First-principles data

RPBE on r2SCAN geometries gives Re on Ru's site in amorphous Ru46W28N26 (mean over sites) (remark: not checked against measurements; a learned potential made the glass; only 2 sites gave a value; sites were chosen for an easy hop of the host's atom) a binding energy to a neighboring Ru vacancy (positive = attractive) of -0.04 eV, a migration barrier into a neighboring Ru vacancy of 1.18 eV and a ΔE_a vs Ru self-diffusion, vacancy hop (barrier difference − binding) of 0.36 eV.